Relaxed structures from a DFT study of interstitial H near the interface of amorphous Al2O3 on bixbyite In2O3(001)

They can include metastable forms and reference structures, such as a clean host or a free molecule. Learned potentials proposed many of the starting structures, and made any amorphous part.

A periodic cell (Al44HIn48O138, charge -1), relaxed in r2SCAN:
231
Lattice="10.1571 0 0 0 10.1571 0 0 0 26.5713" pbc="T T T"
O 6.45 4.087 0.079
O 1.922 4.449 0.132
O 3.865 9.504 0.23
In 7.834 2.735 1.113
In 0.1 4.951 1.085
In 2.574 7.824 1.112
In 0.161 9.918 1.121
In 5.273 0.598 1.215
In 7.611 7.778 1.167
In 2.695 2.817 1.258
In 5.349 5.491 1.286
O 9.264 1.307 2.097
O 1.175 6.465 2.15
O 6.283 9.127 2.11
O 4.182 4.072 2.214
O 3.993 6.834 2.335
O 1.674 9.239 2.425
O 3.653 1.344 2.505
O 8.715 4.174 2.455
O 6.791 6.377 2.529
O 9.06 8.704 2.472
O 6.471 1.783 2.585
O 1.337 3.695 2.641
In 7.783 0.17 3.348
In 2.648 5.274 3.365
In 9.956 2.717 3.699
In 0.435 7.792 3.704
In 5.506 7.802 3.7
In 4.908 2.708 3.767
In 2.657 0.201 4.025
In 7.776 5.248 4.075
O 1.338 1.75 4.825
O 6.433 3.701 4.832
O 9.075 6.835 4.82
O 3.972 8.759 4.764
O 8.726 1.302 4.876
O 3.647 4.161 4.91
O 1.701 6.39 4.895
O 6.766 9.224 4.862
O 6.302 6.466 5.242
O 1.231 9.146 5.217
O 4.09 1.372 5.271
O 9.197 4.06 5.259
In 0.135 0.525 6.239
In 2.673 2.733 6.249
In 2.656 7.809 6.241
In 7.735 7.804 6.237
In 5.211 10.001 6.232
In 7.762 2.723 6.251
In 5.21 4.93 6.26
In 0.139 5.606 6.253
O 6.32 1.39 7.205
O 1.253 4.071 7.227
O 4.086 6.468 7.215
O 9.173 9.142 7.197
O 1.706 1.301 7.591
O 6.787 4.152 7.575
O 8.72 6.383 7.574
O 6.399 8.778 7.644
O 3.632 9.236 7.561
O 9.101 1.754 7.659
O 4.012 3.689 7.69
O 1.33 6.841 7.672
In 7.745 0.189 8.421
In 2.673 5.267 8.455
In 0.49 2.722 8.779
In 5.559 2.728 8.794
In 4.858 7.814 8.767
In 9.942 7.81 8.779
In 2.669 0.188 9.12
In 7.765 5.265 9.108
O 9.112 3.685 9.892
O 6.411 6.845 9.858
O 1.322 8.778 9.917
O 6.786 1.298 9.971
O 4.01 1.752 9.954
O 1.713 4.147 10.013
O 3.631 6.397 9.992
O 8.712 9.239 9.964
O 6.368 4.08 10.331
O 4.083 9.168 10.34
O 1.244 1.386 10.379
O 9.19 6.459 10.359
In 5.196 0.544 11.334
In 7.786 2.725 11.292
In 0.14 4.901 11.313
In 5.247 5.623 11.29
In 2.678 7.835 11.312
In 7.72 7.811 11.289
In 0.113 10.016 11.315
In 2.677 2.697 11.359
O 4.146 4.045 12.192
O 6.273 9.144 12.265
O 9.181 1.385 12.408
O 1.234 6.441 12.37
O 6.801 6.383 12.633
O 6.432 1.825 12.665
O 8.763 4.13 12.664
O 4.025 6.893 12.712
O 9.084 8.786 12.671
O 1.672 9.203 12.69
O 1.371 3.663 12.788
O 3.628 1.315 12.875
In 7.673 0.142 13.443
In 2.743 5.282 13.389
In 0.391 7.758 13.802
In 10.001 2.738 13.926
In 4.931 2.754 13.859
In 5.52 7.762 13.938
In 7.884 5.328 14.156
In 2.578 0.067 14.286
O 3.855 4.281 14.833
O 8.928 6.993 14.909
O 6.974 8.984 14.919
O 4.157 9.041 15.04
O 1.083 1.414 15.105
O 6.737 3.584 15.098
O 8.697 1.126 15.23
O 5.807 1.26 15.236
O 6.125 6.177 15.288
O 2.147 6.284 15.27
O 9.353 4.168 15.366
O 1.119 8.897 15.475
Al 7.269 2.013 15.789
Al 7.999 8.085 15.964
Al 4.792 0.142 16.107
Al 10.145 0.179 16.102
O 3.368 1.174 16.318
Al 6.033 4.75 16.251
Al 3.073 4.947 16.291
O 1.625 3.876 16.445
Al 1.928 2.089 16.729
Al 0.084 4.79 16.728
Al 1.692 7.336 16.654
O 9.146 9.066 16.947
O 4.652 4.097 17.134
O 0.143 6.519 17.224
O 7.47 4.88 17.403
O 7.079 7.612 17.386
O 0.642 1.079 17.544
O 7.332 2.06 17.564
O 5.593 9.892 17.604
O 2.882 6.135 17.655
O 1.489 8.507 18.045
O 9.786 3.95 18.335
Al 8.023 3.482 18.404
Al 7.601 6.318 18.409
Al 9.889 8.117 18.357
O 2.47 2.767 18.487
Al 4.189 3.186 18.548
Al 5.875 8.299 18.588
Al 6.553 0.81 18.708
O 4.173 7.991 19.014
Al 0.788 0.684 19.267
O 5.056 1.813 19.38
Al 1.114 3.577 19.357
Al 3.406 6.215 19.396
O 6.228 6.586 19.425
Al 2.622 8.701 19.368
O 8.919 6.938 19.455
O 6.84 9.408 19.612
O 9.772 9.515 19.622
O 6.964 3.894 19.73
O 4.311 4.55 19.654
O 2.494 0.256 19.758
O 7.764 1.442 20.048
O 0.33 2.168 20.166
O 1.911 4.847 20.293
O 2.142 7.309 20.326
Al 5.968 5.285 20.596
Al 3.97 0.993 20.741
Al 8.264 9.809 20.656
Al 6.496 2.547 20.908
O 4.301 6.229 21.229
Al 8.587 6.763 21.247
Al 3.703 4.217 21.41
Al 9.24 2.232 21.513
O 3.127 2.448 21.468
O 5.556 1.199 21.726
O 7.34 5.647 21.739
Al 1.696 6.149 21.651
O 5.462 3.925 21.782
O 7.927 8.348 21.789
O 3.767 9.466 21.753
O 9.158 0.514 22.015
O 10.083 6.117 21.993
O 7.757 2.91 22.118
Al 4.024 7.705 22.176
O 0.138 3.378 22.447
Al 1.8 2.776 22.707
O 2.511 4.596 22.719
O 1.481 0.921 22.797
O 2.458 7.318 22.902
Al 2.937 0.001 23.148
Al 6.973 4.215 23.08
Al 6.994 8.297 23.333
Al 0.017 0.052 23.374
Al 9.975 4.94 23.364
O 5.28 7.72 23.449
Al 5.742 1.19 23.476
O 0.097 8.537 23.92
O 6.914 10.02 23.972
O 4.107 0.915 24.079
O 6.133 2.751 24.148
O 8.475 4.662 24.164
O 6.174 5.351 24.177
O 7.969 7.362 24.433
O 1.655 2.972 24.512
O 0.974 5.812 24.497
Al 1.73 7.746 24.529
O 2.405 9.44 24.612
O 9.503 1.036 24.745
Al 4.936 6.382 24.842
Al 2.266 4.616 24.98
O 4.041 4.744 25.185
Al 7.53 5.771 25.292
Al 7.936 0.36 25.372
Al 9.448 7.782 25.414
Al 5.23 3.384 25.519
O 3.44 7.261 25.487
Al 0.435 2.224 25.582
Al 3.186 0.573 25.71
H 3.781 8.181 25.675
O 0.933 7.979 26.245
O 6.071 6.746 26.264
O 8.648 9.168 26.304
O 4.176 2.107 26.352
O 1.571 1.183 26.539
O 6.939 1.192 26.488
O 9.553 3.234 26.515
O 8.823 6.347 26.536

A periodic cell (Al44HIn48O138, charge -1), relaxed in r2SCAN:
231
Lattice="10.1571 0 0 0 10.1571 0 0 0 26.5713" pbc="T T T"
O 6.412 3.95 0.183
O 1.909 4.445 0.259
O 3.875 9.386 0.322
In 2.648 7.736 1.018
In 7.858 2.667 1.147
In 0.062 4.926 1.124
In 0.218 9.855 1.104
In 7.657 7.748 1.2
In 5.259 0.509 1.291
In 2.68 2.747 1.279
In 5.415 5.371 1.401
O 9.294 1.251 2.093
O 1.183 6.428 2.133
O 6.315 9.06 2.13
O 4.17 3.981 2.247
O 4.016 6.749 2.352
O 1.719 9.157 2.413
O 8.711 4.129 2.483
O 9.094 8.671 2.48
O 3.642 1.292 2.552
O 6.485 1.704 2.62
O 6.842 6.344 2.56
O 1.337 3.634 2.682
In 7.817 0.115 3.365
In 2.648 5.223 3.358
In 9.963 2.666 3.72
In 0.474 7.748 3.687
In 5.508 7.75 3.712
In 4.911 2.645 3.798
In 2.649 0.139 4.033
In 7.798 5.212 4.112
O 1.342 1.697 4.844
O 6.439 3.663 4.835
O 9.098 6.806 4.823
O 3.984 8.715 4.774
O 8.734 1.262 4.889
O 3.651 4.122 4.924
O 1.718 6.347 4.895
O 6.775 9.182 4.868
O 1.234 9.099 5.226
O 4.085 1.325 5.296
O 9.209 4.019 5.28
O 6.313 6.427 5.256
In 2.663 7.77 6.244
In 7.747 7.774 6.238
In 5.217 9.962 6.236
In 0.144 0.485 6.251
In 2.674 2.698 6.253
In 7.765 2.687 6.259
In 5.209 4.894 6.262
In 0.152 5.578 6.254
O 6.321 1.36 7.206
O 1.259 4.042 7.229
O 4.093 6.437 7.218
O 9.175 9.112 7.202
O 1.704 1.275 7.599
O 6.788 4.123 7.574
O 8.727 6.353 7.572
O 6.404 8.748 7.645
O 3.632 9.205 7.563
O 9.102 1.722 7.665
O 4.011 3.661 7.696
O 1.335 6.812 7.675
In 7.742 0.163 8.421
In 2.678 5.24 8.455
In 0.486 2.702 8.777
In 5.559 2.704 8.791
In 4.856 7.793 8.765
In 9.945 7.785 8.777
In 2.671 0.168 9.118
In 7.759 5.248 9.101
O 9.108 3.672 9.881
O 6.41 6.828 9.852
O 1.318 8.764 9.909
O 6.784 1.28 9.968
O 4.005 1.738 9.952
O 1.707 4.132 10.01
O 3.627 6.38 9.99
O 8.711 9.221 9.961
O 6.359 4.066 10.326
O 4.082 9.153 10.338
O 1.243 1.371 10.377
O 9.182 6.447 10.355
In 5.188 0.536 11.327
In 7.779 2.717 11.279
In 0.134 4.892 11.301
In 5.243 5.615 11.283
In 2.672 7.824 11.302
In 7.716 7.801 11.281
In 0.107 10.005 11.304
In 2.668 2.687 11.352
O 4.135 4.04 12.185
O 6.267 9.138 12.252
O 9.176 1.382 12.39
O 1.224 6.437 12.353
O 8.749 4.129 12.647
O 6.787 6.383 12.623
O 6.423 1.822 12.655
O 4.016 6.892 12.705
O 9.079 8.783 12.664
O 1.666 9.195 12.68
O 1.364 3.661 12.781
O 3.619 1.315 12.868
In 7.668 0.145 13.419
In 2.733 5.282 13.371
In 4.918 2.762 13.841
In 0.389 7.753 13.79
In 9.982 2.744 13.904
In 5.503 7.777 13.924
In 7.865 5.334 14.137
In 2.562 0.071 14.268
O 3.856 4.306 14.827
O 8.913 7.001 14.886
O 6.959 9.005 14.898
O 4.139 9.059 15.036
O 1.073 1.427 15.082
O 6.709 3.602 15.077
O 8.68 1.151 15.21
O 5.783 1.279 15.223
O 2.12 6.301 15.242
O 9.327 4.176 15.338
O 6.106 6.203 15.274
O 1.11 8.911 15.469
Al 7.247 2.031 15.768
Al 7.99 8.104 15.93
Al 4.767 0.168 16.096
Al 10.128 0.208 16.074
Al 5.992 4.769 16.222
O 3.349 1.203 16.327
Al 3.051 4.973 16.271
O 1.601 3.905 16.418
Al 1.669 7.354 16.627
Al 1.903 2.119 16.706
Al 0.053 4.815 16.689
O 9.133 9.095 16.912
O 4.622 4.129 17.134
O 0.117 6.54 17.186
O 7.435 4.902 17.37
O 7.08 7.646 17.358
O 0.611 1.116 17.516
O 7.298 2.085 17.543
O 2.87 6.176 17.623
O 5.577 9.919 17.586
O 1.469 8.488 18.049
O 9.738 3.977 18.289
Al 9.86 8.16 18.323
Al 7.982 3.51 18.376
Al 7.594 6.341 18.366
O 2.422 2.813 18.473
Al 4.146 3.205 18.534
Al 5.877 8.329 18.559
Al 6.517 0.843 18.69
O 4.176 8.037 18.993
Al 0.764 0.763 19.243
Al 1.065 3.655 19.311
Al 2.634 8.776 19.309
O 5.017 1.842 19.363
Al 3.341 6.203 19.373
O 6.222 6.615 19.38
O 8.915 6.969 19.416
O 6.84 9.444 19.586
O 9.766 9.572 19.578
O 2.468 0.329 19.686
O 6.932 3.935 19.709
O 4.245 4.552 19.663
O 7.74 1.486 20.025
O 1.795 5.035 20.134
O 0.305 2.247 20.156
O 2.29 7.438 20.431
Al 5.957 5.347 20.578
Al 8.277 9.876 20.605
Al 3.921 1.056 20.734
Al 6.495 2.588 20.891
O 4.348 6.243 21.214
Al 8.58 6.792 21.199
Al 3.745 4.252 21.438
Al 9.235 2.302 21.526
O 3.101 2.502 21.502
Al 1.636 6.15 21.645
O 5.536 1.245 21.705
O 7.314 5.715 21.712
O 7.985 8.405 21.723
O 3.641 9.592 21.703
O 5.472 3.956 21.778
Al 3.79 7.779 21.899
O 9.18 0.571 21.983
O 10.035 6.134 21.987
O 7.737 2.967 22.113
O 0.109 3.426 22.48
O 2.466 4.681 22.598
Al 1.792 2.889 22.776
O 1.476 1.012 22.948
O 2.393 7.327 22.864
Al 6.886 4.269 23.082
Al 2.922 0.062 23.179
O 5.243 8.073 23.172
Al 7.06 8.417 23.229
Al 10.144 0.114 23.385
Al 5.76 1.245 23.443
Al 9.894 4.971 23.395
O 0.113 8.611 23.936
H 4.859 8.639 23.865
O 6.95 10.09 23.933
O 4.161 0.89 24.109
O 8.347 4.749 24.149
O 6.036 5.538 24.06
O 6.141 2.787 24.16
O 7.919 7.48 24.402
O 0.839 5.837 24.521
Al 1.764 7.673 24.538
O 1.631 3.152 24.555
O 2.586 9.295 24.592
O 9.476 1.097 24.747
Al 4.743 6.02 25.105
Al 2.273 4.816 25.166
Al 7.43 5.924 25.205
O 4.068 4.38 25.308
Al 7.932 0.396 25.385
O 3.123 6.677 25.395
Al 9.449 7.831 25.397
Al 0.467 2.258 25.572
Al 5.276 3.102 25.668
Al 3.226 0.416 25.765
O 5.97 6.624 26.3
O 0.917 8.041 26.264
O 8.632 9.2 26.311
O 1.585 1.133 26.474
O 6.867 1.209 26.457
O 4.182 1.9 26.461
O 9.557 3.221 26.535
O 8.759 6.396 26.482

A periodic cell (Al44HIn48O138, charge -1), relaxed in r2SCAN:
231
Lattice="10.1571 0 0 0 10.1571 0 0 0 26.5713" pbc="T T T"
O 6.595 4.092 0.075
O 1.932 4.503 0.161
O 3.862 9.476 0.194
In 2.61 7.738 0.949
In 0.094 4.948 1.067
In 0.185 9.835 1.114
In 7.87 2.699 1.157
In 5.331 5.438 1.234
In 7.602 7.726 1.175
In 5.264 0.534 1.273
In 2.711 2.87 1.26
O 9.295 1.252 2.094
O 1.182 6.444 2.124
O 6.292 9.08 2.12
O 4.222 4.039 2.235
O 3.988 6.802 2.284
O 1.725 9.159 2.377
O 3.636 1.336 2.501
O 8.745 4.149 2.476
O 6.772 6.321 2.518
O 9.066 8.656 2.465
O 6.487 1.735 2.611
O 1.357 3.683 2.66
In 2.664 5.275 3.349
In 7.813 0.127 3.356
In 9.978 2.696 3.703
In 0.469 7.757 3.673
In 5.497 7.751 3.686
In 4.919 2.679 3.78
In 2.655 0.162 3.992
In 7.786 5.228 4.072
O 1.352 1.721 4.822
O 6.445 3.681 4.834
O 9.093 6.815 4.807
O 3.982 8.731 4.751
O 8.741 1.281 4.874
O 3.655 4.147 4.907
O 1.718 6.371 4.89
O 6.773 9.192 4.852
O 6.313 6.443 5.238
O 1.237 9.124 5.195
O 4.091 1.341 5.261
O 9.21 4.039 5.265
In 0.151 0.505 6.233
In 2.683 2.716 6.238
In 7.775 2.707 6.249
In 0.151 5.592 6.245
In 2.664 7.796 6.234
In 7.75 7.787 6.224
In 5.222 9.98 6.217
In 5.218 4.912 6.256
O 6.327 1.375 7.194
O 1.267 4.059 7.228
O 4.097 6.455 7.212
O 9.184 9.128 7.188
O 1.715 1.292 7.588
O 6.798 4.139 7.576
O 8.732 6.371 7.568
O 6.411 8.763 7.633
O 3.641 9.225 7.553
O 9.113 1.74 7.657
O 4.02 3.674 7.686
O 1.341 6.829 7.666
In 7.752 0.177 8.409
In 2.686 5.256 8.453
In 0.499 2.716 8.775
In 5.572 2.72 8.787
In 4.867 7.806 8.758
In 9.954 7.801 8.77
In 2.683 0.186 9.113
In 7.774 5.261 9.104
O 9.127 3.688 9.892
O 6.422 6.841 9.851
O 1.331 8.778 9.906
O 6.802 1.297 9.958
O 4.019 1.759 9.961
O 1.723 4.146 10.022
O 3.643 6.39 9.993
O 8.721 9.234 9.956
O 6.372 4.077 10.336
O 4.093 9.167 10.33
O 1.256 1.389 10.377
O 9.202 6.458 10.356
In 5.209 0.545 11.317
In 7.805 2.729 11.283
In 0.157 4.909 11.317
In 5.261 5.63 11.291
In 2.683 7.836 11.301
In 7.73 7.808 11.282
In 0.118 10.017 11.301
In 2.679 2.704 11.366
O 4.146 4.063 12.224
O 6.282 9.148 12.249
O 9.203 1.395 12.404
O 1.251 6.447 12.371
O 6.443 1.826 12.64
O 6.814 6.383 12.63
O 8.789 4.136 12.673
O 4.031 6.912 12.713
O 9.09 8.789 12.665
O 1.675 9.21 12.677
O 1.409 3.679 12.833
O 3.628 1.34 12.886
In 7.687 0.156 13.421
In 2.767 5.308 13.421
In 4.953 2.783 13.824
In 0.394 7.762 13.794
In 10.009 2.752 13.936
In 5.519 7.79 13.924
In 7.905 5.337 14.168
In 2.551 0.091 14.271
O 4.047 4.452 14.894
O 8.946 6.997 14.923
O 6.968 9.013 14.891
O 4.144 9.094 15.037
O 1.077 1.43 15.131
O 6.74 3.606 15.051
O 8.687 1.14 15.222
O 5.792 1.317 15.21
O 6.184 6.243 15.291
O 2.108 6.283 15.274
O 9.366 4.163 15.401
O 1.111 8.914 15.462
Al 7.268 2.042 15.781
Al 7.959 8.078 15.931
Al 4.761 0.224 16.077
Al 10.121 0.184 16.105
Al 5.897 4.749 16.138
Al 3.095 4.996 16.324
O 3.352 1.234 16.373
O 1.663 3.91 16.463
Al 1.7 7.378 16.648
Al 1.891 2.111 16.774
Al 0.098 4.8 16.758
O 9.107 9.056 16.92
O 4.624 4.09 17.196
O 7.4 4.885 17.343
O 0.186 6.521 17.27
O 7.013 7.662 17.363
O 5.63 10.002 17.531
O 0.584 1.096 17.558
O 7.338 2.089 17.557
O 3.047 6.271 17.605
O 1.413 8.571 18.005
Al 9.814 8.095 18.325
Al 7.982 3.539 18.375
O 9.767 3.977 18.372
Al 7.398 6.304 18.354
O 2.389 2.783 18.55
Al 5.841 8.454 18.462
Al 4.115 3.193 18.596
Al 6.538 0.867 18.705
O 4.176 8.231 18.97
O 5.884 6.458 19.213
Al 0.702 0.67 19.279
Al 3.82 6.404 19.29
Al 2.554 8.727 19.303
O 4.993 1.807 19.4
O 8.716 6.936 19.409
Al 1.05 3.554 19.467
O 6.801 9.415 19.577
O 9.702 9.477 19.632
O 6.886 3.892 19.698
O 4.163 4.543 19.724
O 2.399 0.249 19.793
O 7.688 1.425 20.063
O 2.183 7.214 20.107
O 0.239 2.138 20.201
O 1.773 4.668 20.634
Al 5.87 5.243 20.59
Al 3.921 0.968 20.749
Al 8.191 9.827 20.663
Al 6.461 2.542 20.913
O 4.374 6.323 21.194
Al 8.462 6.795 21.217
Al 1.52 6.266 21.419
O 3.058 2.356 21.543
Al 3.593 4.164 21.484
Al 9.252 2.247 21.603
O 7.226 5.683 21.67
O 5.519 1.182 21.75
O 5.408 3.893 21.775
O 7.82 8.374 21.799
O 3.72 9.448 21.759
O 9.962 6.132 21.925
O 9.125 0.514 22.033
O 7.749 2.965 22.085
Al 3.968 7.679 22.209
O 0.177 3.331 22.569
O 2.317 7.242 22.723
Al 1.862 2.765 22.91
O 1.458 0.859 23.023
Al 6.886 4.221 23.07
O 2.78 4.407 23.051
Al 2.942 10.145 23.153
Al 9.904 4.927 23.335
Al 10.09 0.029 23.412
Al 6.892 8.288 23.366
Al 5.699 1.176 23.494
O 5.162 7.766 23.527
O 0.116 8.525 23.926
O 6.857 10.014 24.004
O 4.055 0.898 24.145
O 8.389 4.673 24.116
O 6.095 5.397 24.124
O 6.134 2.726 24.151
O 0.876 5.746 24.441
O 7.928 7.367 24.422
Al 1.649 7.47 24.45
O 2.635 9.12 24.555
O 1.694 2.949 24.677
O 9.44 1.022 24.777
Al 4.826 6.306 24.915
Al 2.406 4.7 25.003
H 3.444 8.739 24.957
Al 7.461 5.761 25.278
O 3.134 6.772 25.308
Al 7.878 0.354 25.407
Al 9.4 7.783 25.411
O 4.19 4.584 25.491
Al 0.424 2.186 25.611
Al 5.356 3.265 25.632
Al 3.231 0.666 25.814
O 0.887 7.975 26.221
O 6.017 6.742 26.263
O 8.596 9.155 26.314
O 1.566 1.081 26.504
O 6.881 1.223 26.495
O 4.236 2.053 26.452
O 9.565 3.203 26.548
O 8.785 6.335 26.513

A periodic cell (Al44HIn48O138, net moment 1 μB), relaxed in HSE06:
231
Lattice="10.1571 0 0 0 10.1571 0 0 0 26.5713" pbc="T T T"
O 6.433 3.987 0.179
O 1.947 4.498 0.259
O 3.833 9.492 0.384
In 2.655 7.759 0.962
In 7.872 2.697 1.126
In 0.082 4.955 1.082
In 7.595 7.772 1.138
In 0.205 9.844 1.079
In 5.297 0.581 1.244
In 2.706 2.792 1.245
In 5.353 5.43 1.28
O 9.31 1.248 2.108
O 1.187 6.432 2.145
O 6.304 9.101 2.146
O 4.184 4.044 2.247
O 4 6.792 2.333
O 1.703 9.169 2.418
O 8.738 4.141 2.484
O 6.792 6.354 2.527
O 9.065 8.669 2.474
O 3.661 1.342 2.551
O 6.495 1.734 2.633
O 1.366 3.635 2.684
In 7.82 0.129 3.334
In 2.646 5.244 3.325
In 9.975 2.678 3.689
In 0.471 7.764 3.654
In 5.517 7.769 3.675
In 4.91 2.68 3.769
In 2.66 0.157 3.994
In 7.788 5.231 4.063
O 1.346 1.703 4.837
O 6.438 3.686 4.827
O 9.102 6.811 4.806
O 4 8.729 4.759
O 8.742 1.278 4.871
O 3.653 4.138 4.915
O 1.722 6.362 4.879
O 6.786 9.193 4.86
O 6.316 6.441 5.235
O 1.249 9.114 5.208
O 4.093 1.336 5.279
O 9.2 4.038 5.259
In 0.151 0.499 6.225
In 2.682 2.707 6.231
In 7.772 2.7 6.232
In 5.215 4.903 6.243
In 0.152 5.589 6.226
In 2.667 7.781 6.217
In 7.75 7.783 6.214
In 5.224 9.97 6.212
O 6.337 1.365 7.181
O 1.265 4.053 7.206
O 4.091 6.442 7.197
O 9.178 9.124 7.174
O 3.638 9.207 7.543
O 1.712 1.286 7.585
O 9.114 1.73 7.637
O 6.793 4.128 7.556
O 8.727 6.366 7.553
O 1.33 6.819 7.643
O 6.403 8.757 7.623
O 4.022 3.669 7.675
In 7.75 0.172 8.401
In 2.678 5.247 8.434
In 0.494 2.707 8.764
In 5.568 2.708 8.776
In 4.857 7.798 8.751
In 9.945 7.789 8.76
In 2.673 0.169 9.107
In 7.765 5.25 9.091
O 6.409 6.827 9.83
O 6.788 1.292 9.935
O 4.013 1.734 9.928
O 9.111 3.669 9.866
O 1.323 8.764 9.885
O 8.72 9.216 9.925
O 1.705 4.132 9.978
O 3.629 6.392 9.958
O 6.365 4.071 10.297
O 9.188 6.438 10.324
O 4.08 9.158 10.312
O 1.249 1.368 10.351
In 5.19 0.538 11.321
In 2.676 2.688 11.342
In 7.777 2.719 11.277
In 0.134 4.885 11.298
In 5.243 5.612 11.275
In 2.678 7.826 11.299
In 7.719 7.798 11.27
In 0.114 10.004 11.298
O 4.13 4.044 12.162
O 6.287 9.146 12.218
O 1.231 6.433 12.344
O 9.168 1.375 12.37
O 6.413 1.817 12.629
O 8.748 4.125 12.629
O 6.794 6.373 12.593
O 9.089 8.777 12.623
O 1.35 3.655 12.741
O 4.024 6.878 12.676
O 1.674 9.195 12.653
O 3.617 1.311 12.837
In 7.669 0.134 13.424
In 2.732 5.274 13.379
In 0.384 7.753 13.783
In 4.914 2.733 13.854
In 9.988 2.73 13.907
In 5.516 7.747 13.92
In 7.866 5.312 14.14
In 2.561 0.06 14.275
O 3.814 4.243 14.803
O 8.912 6.985 14.849
O 6.981 8.955 14.868
O 4.166 9.05 14.975
O 1.053 1.404 15.066
O 6.712 3.57 15.081
O 8.671 1.123 15.194
O 5.795 1.245 15.204
O 6.112 6.143 15.239
O 2.141 6.275 15.245
O 9.337 4.161 15.319
O 1.1 8.896 15.426
Al 7.247 2 15.784
Al 7.997 8.066 15.939
Al 4.776 0.132 16.081
Al 10.136 0.168 16.081
O 3.334 1.151 16.242
Al 6.024 4.74 16.247
Al 3.048 4.921 16.277
O 1.594 3.858 16.408
Al 1.913 2.08 16.713
Al 0.048 4.764 16.708
Al 1.664 7.286 16.661
O 9.137 9.055 16.909
O 4.627 4.093 17.113
O 0.102 6.495 17.182
O 7.455 4.875 17.389
O 7.063 7.602 17.353
O 0.636 1.066 17.519
O 7.3 2.057 17.553
O 2.844 6.111 17.634
O 5.569 9.893 17.58
O 1.459 8.487 18.017
O 9.758 3.93 18.304
Al 9.859 8.134 18.349
Al 7.993 3.472 18.405
Al 7.59 6.319 18.396
O 2.45 2.769 18.456
Al 4.168 3.2 18.553
Al 5.853 8.293 18.573
Al 6.506 0.811 18.714
O 4.141 7.988 18.97
Al 0.759 0.701 19.26
Al 1.094 3.584 19.338
Al 2.598 8.706 19.344
O 5.007 1.811 19.373
Al 3.355 6.214 19.39
O 6.211 6.592 19.397
O 8.901 6.951 19.441
O 6.818 9.406 19.591
O 9.739 9.535 19.594
O 6.933 3.904 19.718
O 4.288 4.562 19.65
O 2.456 0.257 19.758
O 7.714 1.441 20.042
O 0.299 2.189 20.152
O 1.881 4.875 20.238
O 2.115 7.321 20.301
Al 5.943 5.312 20.591
Al 8.24 9.83 20.65
Al 3.928 1.016 20.77
Al 6.487 2.567 20.913
O 4.286 6.259 21.209
Al 8.569 6.781 21.246
Al 3.689 4.243 21.409
Al 9.258 2.262 21.546
O 3.096 2.479 21.504
Al 1.669 6.161 21.634
O 5.527 1.232 21.73
O 7.312 5.674 21.727
O 5.448 3.948 21.783
O 7.902 8.37 21.79
O 3.738 9.501 21.776
O 9.186 0.534 22.005
O 10.058 6.118 21.992
O 7.756 2.942 22.106
Al 3.989 7.719 22.187
O 0.144 3.388 22.484
O 2.488 4.674 22.676
Al 1.821 2.861 22.803
O 2.406 7.349 22.863
O 1.5 0.978 22.953
Al 6.945 4.242 23.08
Al 2.945 0.003 23.206
Al 6.944 8.313 23.332
Al 0.009 0.09 23.402
Al 9.972 4.956 23.39
Al 5.734 1.205 23.473
O 5.229 7.738 23.474
O 0.125 8.587 23.963
O 6.921 10.048 23.953
O 4.117 0.928 24.129
O 6.164 2.742 24.17
O 8.443 4.698 24.158
O 6.136 5.396 24.171
O 7.953 7.417 24.44
Al 1.768 7.708 24.541
O 1.639 3.162 24.585
O 0.869 5.878 24.553
O 2.513 9.355 24.66
O 9.491 1.065 24.78
Al 4.831 6.343 24.892
Al 2.322 4.865 25.148
Al 7.506 5.838 25.236
O 4.103 4.583 25.279
Al 7.922 0.358 25.375
Al 9.46 7.8 25.402
O 3.145 6.816 25.461
Al 0.464 2.264 25.574
Al 5.264 3.272 25.582
Al 3.221 0.487 25.753
H 5.612 9.059 26.011
O 6.027 6.7 26.294
O 0.888 8.084 26.331
O 8.629 9.17 26.322
O 4.213 2.007 26.439
O 1.587 1.185 26.531
O 6.961 1.19 26.527
O 8.793 6.364 26.538
O 9.583 3.231 26.566
